1. Sb2Se3, sheet: HSE06 ionization potential 5.7 eV
2. gold silver iodide (AuAgI2) (#160), (11-20) facet, 9.1 Å thick film: PBEsol (remark: doubtful: the cells may differ in a second way, such as a distortion that only some of them made, so their differences needn't come from the stated change) surface energy 0.0 J/m²
3. ordered Zr0.5Ti0.5Si2 (#38), neutral native Zr interstitial, 30-atom supercell, referenced to the pure elements: PBEsol defect formation energy 5.2 eV
4. cadmium mercury sulfide (Cd5HgS6) (#6), Al substitutional on Cd (site 1 of 5), 1 out of 10: r2SCAN lattice constant a 7.221 Å, lattice constant b 4.151 Å, lattice constant c 10.15 Å, mean distance from the doped site to its 4 nearest neighbours 2.293 Å, change in volume per atom -0.810 %